Calculated properties

formula & symmetry & system & functional & remark & result \\
\hline
CH3Cl adsorbed on Si-terminated ZrSi2(021) (axes c < a < b) & - & - & rev-vdW-DF2 & - & ΔE_ZPE,ads 0.02 eV; q_ads (Bader) -0.08 e; work function shift on adsorption at 1 adsorbate per 0.92 nm² -0.79 eV; highest adsorbate normal-mode frequency (harmonic approximation) 3089 cm⁻¹ \\
polar orthorhombic Hf0.5Zr0.5O2 with Ce substituting for 12.5% of the cations & - & (111) film, +2% biaxial strain, one Hf14Zr14Ce4O64 SQS & r²SCAN+rVV10 & - & volume per cation site 35.31 Å³; average anion off-centering along the polar direction, relative to the fluorite sites 0.247 Å; average biaxial film stress σ_f (compressive negative) 6.5 GPa \\
copper & Fm-3m & substitutional Ta on the Cu site at the 1/2⟨110⟩ 60° dislocation, 1/2⟨110⟩(111) slip system, dislocation line along ⟨110⟩, one defect every 7.6 Å along the dislocation & DFT (PBEsol) & the same calculation in r2SCAN missed its lab check & dislocation binding energy E_b (E_b > 0 means attraction) 0.29 eV \\
a-HfO2 with an OH site density of 6.7 sites/nm² & - & reaction O-H* + HfI4 → O-HfI3* + HI at a full inhibitor layer of (dimethylamino)trimethylsilane (bound by SiMe3(NMe2) + H* → SiC3H9* + C2H7N; 2.5 per nm²), less one molecule per cell,, 10 Pa gas pressure, 1.19 nm² cell & transition-state theory on optB88-vdW//r²SCAN+rVV10 & not checked against measurements; one patch of a glass that a learned potential made; the rate leaves out the wait in a deeper state, so may be far too fast; with estimated vibrations & Arrhenius activation energy for product desorption into the gas phase at 250 °C 0.50 eV; base-10 logarithm of the product desorption rate constant in s⁻¹ at 250 °C 10.7 \\
the gas-phase dissociative electron attachment e⁻ + AlCl2(NHMe) → AlCl(NHMe) + Cl⁻ & - & - & r²SCAN-D4//ωB97X-D3(BJ) & not checked against measurements & 0 K thermochemical limit for the reaction 1.43 eV \\
splitting of an adsorbed H2 molecule into 2 H adatoms on H-precovered Ru(0001), initial H coverage 7.9 nm⁻² & - & surface cell area 1.02 nm² & optB88-vdW//rev-vdW-DF2 & the same calculation in rev-vdW-DF2 missed its lab check on clean surfaces' barriers & reaction barrier measured from the adsorbed reactant 0.17 eV; E_TS − E(separately adsorbed products) 0.76 eV; E_a,app (from the gas-phase reactant) -0.29 eV; coverage-induced shift of the transition-state energy from its clean-surface value, both relative to the gas phase 0.10 eV \\
OH-covered Cu2O(100) (5.6 bridging OH per nm²), a model for native Cu oxide & - & reaction C6H11* + H2 → C6H12 + H* at a full inhibitor layer of 3-hexyne (bound by hexyne + H* → C6H11*; 2.8 per nm²), 1.43 nm² supercell & rev-vdW-DF2//r²SCAN+rVV10 & r2SCAN+rVV10 missed its lab check on layers' densities and losses & ΔE_rxn (separated reactants → separated products) -0.22 eV \\
layered hexagonal (held flat) AlN with Mg on 12.5% of the cation sites and Zr on 12.5% of the cation sites & - & stress-free, one quasi-random Al36Mg6Zr6N48 cell & DFT (r2SCAN) & not checked against measurements & unit-cell edge length a 3.386 Å; cell parameter c 4.280 Å \\